First-principles data

- Ba₄Au₂S₄BrCl [P2/m]: HSE06 (remark: doubtful: the cells may differ in a second way, such as a distortion that only some of them made, so their differences needn't come from the stated change) hole effective mass m_h* harmonically averaged over directions 1.064 m_0
- N2S3Cl2 [P21], sheet, 1 layer: rVV10 hole effective mass m_h* harmonically averaged over directions 1.779 m_0
- TiSiO₄ (titanium orthosilicate) [P4̄2₁m]: TM hole effective mass m_h* harmonically averaged over directions 1.833 m_0
- In₃AlSb₂As₂ [Amm2]: LAK hole effective mass m_h* harmonically averaged over directions 0.106 m_0
- Ga₂Al₂B₂AsP₅ [C2]: vdW-DF2 hole effective mass m_h* harmonically averaged over directions 0.282 m_0
- Zr₄S₇Se [Cm]: r2SCAN hole effective mass m_h* harmonically averaged over directions 0.850 m_0
- Rb3KNa2Li2Te4 [Fmm2]: WC (remark: doubtful) hole effective mass m_h* harmonically averaged over directions 0.941 m_0
- K₂Na₂ThO₄ [C2/m]: r2SCAN (remark: doubtful) hole effective mass m_h* harmonically averaged over directions 3.782 m_0
- K₂CdGeO₄ [I4̄]: vdW-DF2 (remark: doubtful) hole effective mass m_h* harmonically averaged over directions 5.005 m_0
- Zr₄Fe₂Pt₂SbAs₃ [C2]: PBEsol hole effective mass m_h* harmonically averaged over directions 1.123 m_0, Zr₂FePtSb₂–Zr₂FePtAs₂ mixing energy (I4̄2d endmembers as reference) 16.25 meV per atom
- Al₃GaTeSeS₂ [Pm]: PBEsol hole effective mass m_h* harmonically averaged over directions 0.896 m_0, arithmetic mean of the Voigt and Reuss shear moduli 13.78 GPa, E_VRH 36.64 GPa, Γ-point frequency of the computational cell's topmost phonon branch 443.5 cm^-1, ν (Hill average) 0.329, longitudinal acoustic velocity (polycrystalline average) 3.992 km/s
- RbNbCl₆ [R3̄]: TASK (remark: doubtful) hole effective mass m_h* harmonically averaged over directions 3.581 m_0
- NaLiSeO₄ [I4̄]: PBEsol (remark: doubtful) hole effective mass m_h* harmonically averaged over directions 8.042 m_0
- Hg2Al5In3Sb8Te2 [Pm]: N12 hole effective mass m_h* harmonically averaged over directions 0.081 m_0, HgIn₄Sb₄Te–HgAl₄Sb₄Te mixing energy (R3m endmembers as reference) 7.699 meV per atom
- BaMgLaBiO₅ [Imm2]: TPSS (remark: doubtful) hole effective mass m_h* harmonically averaged over directions 1.677 m_0
- HfZrSn₆S₁₆ [Cm]: rev-vdW-DF2 (remark: doubtful) hole effective mass m_h* harmonically averaged over directions 1.097 m_0
- MgMn₂O₈ [P3̄m1], free-standing 2D crystal, thickness 1 layer: LDA+U (remark: doubtful) hole effective mass m_h* harmonically averaged over directions 2.052 m_0
- Ge₂Sn₂Se₃Te [Amm2]: r2SCAN+rVV10 hole effective mass m_h* harmonically averaged over directions 0.143 m_0
- Zr₃Pd₃GeSi₂ [Imm2]: r2SCAN hole effective mass m_h* harmonically averaged over directions 0.514 m_0, median optical excitation energy 3.180 eV
- CdI2 [R-3m]: rVV10 hole effective mass m_h* harmonically averaged over directions 1.224 m_0
- Cs₂BaCdHgS₄ [Cm]: MGGAC (remark: doubtful) hole effective mass m_h* harmonically averaged over directions 1.703 m_0
- Ga₂SiO₅ [Cmcm]: rev-vdW-DF2 hole effective mass m_h* harmonically averaged over directions 1.511 m_0
- Bi₅SbS₂Te₇ [Cm]: r2SCAN+D3(BJ) hole effective mass m_h* harmonically averaged over directions 0.304 m_0
- Rb2NiSb2 [Cmcm]: r2SCAN+rVV10 (remark: doubtful) hole effective mass m_h* harmonically averaged over directions 3.735 m_0
- W₂S₃Te [P2/m], free-standing 2D crystal, 2-layer: LDA hole effective mass m_h* harmonically averaged over directions 2.569 m_0
- B₅P₂AsSb₂ [Imm2]: PBEsol hole effective mass m_h* harmonically averaged over directions 0.240 m_0, arithmetic mean of the Voigt and Reuss shear moduli 115.3 GPa, E_VRH 268.5 GPa, ν (Hill average) 0.165, Vickers hardness (empirical model) 17.41 GPa
- WSeO6 [R-3]: PBEsol hole effective mass m_h* harmonically averaged over directions 2.190 m_0, WO₃–SeO₃ mixing energy (R3̄c endmembers as reference) 0.445 meV per atom
- BeCdSnSiP₄ [I4̄]: LDA hole effective mass m_h* harmonically averaged over directions 0.229 m_0
- Cd₂SiGeP₄ [I4̄]: r2SCAN hole effective mass m_h* harmonically averaged over directions 0.270 m_0, arithmetic mean of the Voigt and Reuss shear moduli 41.05 GPa, E_VRH 104.9 GPa, CdSiP₂–CdGeP₂ mixing energy (I4̄2d endmembers as reference) -0.132 meV per atom, ν (Hill average) 0.278, longitudinal acoustic velocity (polycrystalline average) 5.590 km/s
- Ta₂SnO₆ [C2/m]: r2SCAN hole effective mass m_h* harmonically averaged over directions 1.657 m_0
- BaPb₂Sc₄O₉ [R3̄m]: r2SCAN hole effective mass m_h* harmonically averaged over directions 1.673 m_0
- Ge2ZrF8 [C2/m], sheet, 1 layer: HSE06 (remark: doubtful) hole effective mass m_h* harmonically averaged over directions 1.710 m_0